Simulation summary

Within r²SCAN+rVV10, an O atom (in C5H8O2; bonded to H and C; donating an H bond to O) of reacted acetylacetone (enol) (turned into C6H11O2 (with CH3 from the slab, on Si)) on (101)-oriented α-cristobalite SiO$_{2}$ with surface concentrations of 2.4 × 10¹⁴ OSi(CH3)3/cm² and 2.4 × 10¹⁴ OH/cm² (adsorbate coverage of 0.61 per nm²) (remark: one of several forms of this termination; other products may be lower) is found to have a bond length O-H of 0.98 Å, a bond length O-C of 1.36 Å, a hydrogen-bond length from H to its acceptor (donated to O) of 1.80 Å and a height above the adsorbate-free surface's top heavy atom of -2.5 Å.
Within r²SCAN+rVV10, a C atom (bonded to 3 H and C) of intact adsorbed Pt(MeCp)Me3 on bare CoSi2(111), ending in a Si-Co-Si trilayer (coverage 0.91 per nm²) is found to have a shortest bond length C-H of 1.09 Å, a longest bond length C-H of 1.10 Å, a bond length C-C of 1.49 Å and a height above the adsorbate-free surface's top heavy atom of 3.5 Å.
Within r²SCAN, a Zn atom (bonded to 4 O; 3.40 Å from the defect) at interstitial H (charge -1; as a hydroxyl; nearest metals Ga at 2.4 Å, Zn at 2.4 Å, Ga at 2.7 Å, Ga at 2.8 Å and Ga at 2.8 Å) in a-GaZnO (Ga:Zn = 1:1) (remark: such values missed their lab check; a learned potential made the glass; metals trap two of the electrons, and in HSE06 such forms are almost never as stable as charge +1; includes a lasting rearrangement of the glass) is found to have a quadrupole coupling C_Q of ⁶⁷Zn of 14.8 MHz and a field-gradient asymmetry η of 0.66.
Within r²SCAN+rVV10, an unsaturated bond on a Si atom bonded to three O atoms, close to the interface of SiO$_{2}$ on Si$_{0.5}$Ge$_{0.5}$(001) strained to match Si (3.6 Å into the amorphous SiO2 from interface 2, total charge 0, reaction: Si• + HF → Si-F + H) (remark: one path at one site in one model; the released atom ends up bonded, not free; not checked against measurements) is found to have an energy of the initial state relative to the neutral dangling bond alone and HF in the gas of -0.58 eV and a reaction energy from separated reactants to separated products of -1.10 eV.
Within r²SCAN, a Ga atom (neighbours O at 1.85, 1.87, 1.88 and 1.95 Å; nearest metal Ga at 2.93 Å; 5.34 Å from the defect) at an O vacancy (charge +1; the missing O was bonded to 3 Ga; nearest metals Ga at 1.8 Å, Ga at 2.4 Å, Ga at 2.8 Å, Ga at 2.9 Å and Ga at 3.1 Å) in a-InGaZnO (In:Ga:Zn = 1:4:1) (remark: a learned potential made the glass; this form is never the stable one in HSE06) is found to have a net s spin on the atom (in its PAW sphere) of 0.003 electrons, a net p spin on the atom (in its PAW sphere) of 0.002 electrons and a net d spin on the atom (in its PAW sphere) of 0.000 electrons.
Within PW6B95-D3(BJ)//ωB97X-D3(BJ), the bimolecular gas-phase exchange TiF$_{4}$ + SiH$_{2}$I$_{2}$ → TiF$_{3}$I + SiH$_{2}$FI (remark: not checked against measurements) is found to have an activation enthalpy at 298 K (from separated reactants, singlet path) of 56.6 kJ/mol.
Within RPA, Mo(110) under a methylated silica monolayer that faces it with 4 metal-bound oxygens per Si8O12 cell (a proxy for a low-k dielectric) (remark: not checked against measurements; an idealized interface; sensitive to the k-points) is found to have an energy gained as the hydroxylated monolayer bonds to the metal and releases H2 (positive if favorable) of 0.989 J/m².
the reaction Al(CH2CHCH2)(N(CH3)2)* → Al(N(CH3)2)* + CH2CHCH2* on Al/Ir-terminated IrAl(110) was studied in RPBE//rev-vdW-DF2, where its activation barrier from the adsorbed reactant equals 0.28 eV.
The reaction HfCp(NMe2)3 → Hf(C5H5)(NMe2)2* + NMe2* (HfCp(NMe2)3 = (cyclopentadienyl)tris(dimethylamido)hafnium) at a full inhibitor layer of 1,2,4-triazole (bound by triazole → C2H3N3*; 3.8 per nm²), less one molecule per cell, on bare Ru(0001) surface (surface cell area 1.57 nm²) was studied in r²SCAN+rVV10 (remark: not checked against measurements; an unconfirmed saddle), where its transition-state energy (relative to the separated reactants) equals -0.45 eV, its activation barrier (from the adsorbed state) equals 0.89 eV and its shift of the transition-state energy by the inhibitor (inhibited less uninhibited surface, each at its best site) equals 2.04 eV.
Within ωB97X-D3(BJ), gaseous YI2⁺ (singlet, cation of: yttrium diiodide) is found to have a harmonic wavenumber (mode 1 of 3 in ascending order) of 43 cm-1, a harmonic wavenumber (mode 2 of 3 in ascending order) of 256 cm-1 and a harmonic wavenumber (mode 3 of 3 in ascending order) of 303 cm-1.
Within DD-PBE0 on HSE06 geometries, Sc at the In position in bixbyite In$_{2}$O$_{3}$ [No. 206] (charge +1, spin 1/2, on the In site with 6 O at a mean 2.19 Å, about C1 symmetry, nucleus: In with 5 O at 2.08 to 2.19 Å, 2.52 Å from the atom with the most spin) is found to have a quadrupole coupling eQVzz/h of ¹¹⁵In of -127 MHz and a net spin on the atom (in its Voronoi cell) of -0.007 electrons.
Within r²SCAN, an O atom (bonded to 1 In and 2 Zn; 3.63 Å from the defect) at interstitial H (charge +1; as a hydroxyl; nearest metals In at 2.6 Å, Zn at 2.7 Å, In at 2.8 Å, Ga at 3.0 Å and In at 3.1 Å) in underdense amorphous InGaZnO$_{4}$ of density 5.53 g/cm³ (remark: such values missed their lab check; a learned potential made the glass; the sign means little, as η is near 1) is found to have a quadrupole coupling C_Q of ¹⁷O of -5.11 MHz and a field-gradient asymmetry η of 0.96.
BaTiO$_{3}$ [No. 99] (tetragonal perovskite structure, in shear on (010) along [100], other stresses relaxed) was studied in r²SCAN (remark: in r2SCAN the structure is unstable, or nearly so, even before it's strained), where its strain energy (at 1.4% shear strain) equals 1.0 meV/atom, its strain energy (at 3.5% shear strain) equals 6.5 meV/atom, its strain energy (at 7% shear strain) equals 25.9 meV/atom, its strain energy (at 10.5% shear strain) equals 58.3 meV/atom, its strain energy (at 14% shear strain) equals 103.6 meV/atom and its strain energy (at 17.5% shear strain) equals 162.0 meV/atom.
the reaction C6H6* → cyclo[CCHCHCHCHCH]* + H* on Ir(211) was studied in rev-vdW-DF2, where its C-H distance in the transition state (breaking bond) equals 1.49 Å, its magnitude of the transition state's imaginary frequency (rigid slab) equals 800 cm-1, its net Bader charge on the adsorbate in the transition state equals -0.18 e and its zero-point correction to the forward barrier equals -0.19 eV.
Within r²SCAN, Cu_Zr in a-Ni$_{50}$Zr$_{50}$ (avg. over sites) (remark: this method missed its lab check; a learned potential made the glass; only 1 site gave a value; sites were chosen for an easy hop of the host's atom) is found to have an activation energy of the vacancy hop relative to Zr's own (barrier difference less binding) of 0.43 eV.
Within r²SCAN+rVV10, C$_{2}$H$_{4}$ on Si(100)-(2×1) with each dimer atom capped by a single H (adsorbed without dissociation, 0.85/nm²) (remark: at best metastable, as a reacted form is lower in r2SCAN+rVV10) is found to have a deformation energy of the surface of 0.00 eV, a deformation energy of the adsorbate of 0.00 eV, an interaction energy of the deformed adsorbate and surface of -0.15 eV, a nonlocal dispersion term of the adsorption energy of -0.12 eV, a zero-point energy change on adsorption of 0.02 eV and a highest harmonic wavenumber of the adsorbate of 3217 cm-1.
Within r²SCAN+rVV10, an S atom (bonded to 2 H, and to Si of the surface) of intact adsorbed H2S on clean β-Si$_{3}$N$_{4}$(0001) surface (adsorbate coverage of 0.67 per nm²) (remark: the surface is metastable, as it has a lower form; at best metastable, as a reacted form is lower) is found to have a shortest bond length S-H of 1.35 Å, a longest bond length S-H of 1.36 Å, a bond length S-Si (to the surface) of 2.31 Å and a height above the adsorbate-free surface's top heavy atom of 1.5 Å.
Within scalar-relativistic Hartree-Fock, an isolated neutral Cs–Pb atom pair (lowest-lying state found, central collision (b = 0), energy in the centre-of-mass frame) (remark: not checked against measurements; lacks spin-orbit coupling, which matters here) is found to have a distance of closest approach (at 1 eV) of 2.719 Å, a distance of closest approach (at 3 eV) of 2.475 Å, a distance of closest approach (at 10 eV) of 2.073 Å, a distance of closest approach (at 30 eV) of 1.717 Å and a distance of closest approach (at 100 eV) of 1.355 Å.
Within scalar-relativistic ωB97M-V, an isolated neutral Li–Mo atom pair (pair energy minus the sum of the isolated-atom energies, lowest state found) (remark: not checked against measurements) is found to have an interaction energy (0.8 Å apart) of 66.25 eV, an interaction energy (0.9 Å apart) of 42.09 eV, an interaction energy (1 Å apart) of 26.81 eV, an interaction energy (1.1 Å apart) of 17.25 eV, an interaction energy (1.2 Å apart) of 11.37 eV and an interaction energy (1.3 Å apart) of 7.822 eV.
gaseous WCl2⁺ (quartet, cation of: tungsten dichloride) was studied in ωB97X-D3(BJ), where its W-Cl distance (center to ligand) equals 2.171 Å and its Cl-W-Cl angle equals 145 degrees.
The reaction O-H* + MoCl5 → O-MoCl4* + HCl at a full inhibitor layer of hexanethiol (bound by HexSH + OH* → C6H13S* + H2O; 4.5 per nm²) on amorphous Al$_{2}$O$_{3}$ with 7.2×10¹⁴ OH/cm² (surface cell area 1.11 nm²) was studied in optB88-vdW//r²SCAN+rVV10 (remark: not checked against measurements; from a constrained structure, not a true saddle; one patch of a glass that a learned potential made; the slab has a lower form), where its transition-state energy (relative to the separated reactants) equals 1.54 eV, its activation barrier (from the adsorbed state) equals 2.26 eV and its shift of the transition-state energy by the inhibitor (inhibited less uninhibited surface, each at its best site) equals 2.77 eV.
Within PBEsol ΔSCF on r²SCAN+rVV10 geometries, a C atom (bonded to 3 H and C) of intact adsorbed EtOH on pristine W(110) (adsorbate coverage of 0.88 per nm²) (remark: not checked against measurements) is found to have a core-level C 1s binding-energy shift (relative to C bonded to 3 H and C in gaseous EtOH, after adding the adsorbate-free surface's work function) of -0.68 eV.
Within r²SCAN+rVV10, a surface Pt atom (bonded to 9 Pt, and to Mo of the adsorbate; level with the adsorbate-free surface's top heavy atom) beside the adsorbed product of the step MoO2Cl2 → MoO2Cl* + Cl* on pristine Pt(111) (adsorbate coverage of 0.94 per nm²) (remark: the program warned about the relaxation's electronic state; the product may have lower forms) is found to have a shortest bond length Pt-Pt of 2.70 Å, a longest bond length Pt-Pt of 2.82 Å and a bond length Pt-Mo (to the adsorbate) of 3.17 Å.
the gas-phase dissociative electron attachment e⁻ + Ta(NtBu)(NMe2) → Ta(NMe2) + NtBu⁻ was studied in PBE0-D3(BJ)//ωB97X-D3(BJ) (remark: not checked against measurements), where its thermochemical threshold energy at 0 K equals 5.60 eV.
the reaction Mo((CH3)3CNH)((CH3)3CN)(NH)* + H* → Mo((CH3)3CN)(NH)* + (CH3)3CNH2* on Mo/N-terminated β-Mo2N(001) was studied in rev-vdW-DF2 (remark: this method puts whole depositions too far uphill; the program warned about an electronic state), where its reaction energy (each species adsorbed separately) equals 0.22 eV.
the electron-attachment-induced fragmentation of vapor-phase FCN into CF⁻ and neutral N (parent molecule: cyanogen fluoride) was studied in PBE0-D3(BJ)//ωB97X-D3(BJ) (remark: not checked against measurements), where its thermochemical threshold energy at 0 K equals 6.69 eV.
ZrO$_{2}$ (Pca2₁) doped with Sn at 18.8% of the cation sublattice (fully relaxed (zero stress), one Zr$_{26}$Sn$_{6}$O$_{64}$ SQS realization, single ferroelectric domain, Voigt axes 1 ∥ long lattice vector and 3 ∥ P counted from fluorite) was studied in r²SCAN+rVV10 (remark: not checked against measurements), where its piezoelectric constant d33,f of a clamped film (along c) equals -8.47 pm/V.
Within r²SCAN+rVV10, initially bare (100)-oriented MgO after a surface uptake of 17.0 × 10¹⁴ HF/cm² (1.41 nm² supercell) (remark: a rebuilt layer, which a real surface needn't reach; from a provisional projection) is found to have a mean ICOHP of the intact back bonds to O before the modification (lifted surface Mg bonded to 3 F of the added atoms) of -1.41 eV and a mean ICOHP of the intact back bonds to O after the modification (lifted surface Mg bonded to 3 F of the added atoms) of -1.43 eV.
Within r²SCAN with HSE06 band edges, interstitial Ta in HfO2 [Pca21] (remark: a lower state may be missing; an unsure finite-size correction; such peaks were too low in GaN) is found to have an emission peak if radiative (hole capture at charge +3) of 1.55 eV.
A Hf atom (bonded to 7 O at 2.07 to 2.36 Å; 2.9 Å from the defect's centre; 2.7 Å into the amorphous HfO2 from the electrode's outer plane) at O on N's site (in the electrode's outer plane) in a stack of amorphous HfO2 between TiN(001) electrodes with 5.2 more O per nm² was studied in r²SCAN ΔSCF (remark: atoms' shifts narrowly missed their lab check; one small model of the interface; the stack has a lower, rebuilt form; the oxide's binding energies are probably too high), where its difference of the Hf 4f binding energy from that of gaseous HfF4 (the solid's counted from the Fermi level, and the gas's from the vacuum level) equals -8.49 eV.
Within rev-vdW-DF2, the reaction Ni(dmap)* → Ni* + dmap* on Ni-terminated δ-Ni2Si(100) (axes b < a < c) (dmap: 1-dimethylamino-2-propoxide) is found to have a Ni-N distance in the transition state (breaking bond) of 2.77 Å, a magnitude of the transition state's imaginary frequency (rigid slab) of 102 cm-1, a net Bader charge on the adsorbate in the transition state of -0.52 e and a zero-point correction to the forward barrier of -0.09 eV.
Within r²SCAN, H interstitial in amorphous In-Ga-Zn-O (In:Ga:Zn = 5:1:3) (-1 charge state, Zn–OH–In hydroxyl, d(Zn–O) = 1.96 Å, d(In–O) = 2.10 Å, d(H···O) = 2.58 Å to the next O) (remark: a learned potential made the glass; this method's wavenumbers just missed their lab check) is found to have a harmonic O-H stretch wavenumber of 3525 cm-1, a O-H bond length of 0.975 Å and a Bader charge of H of 0.55 e.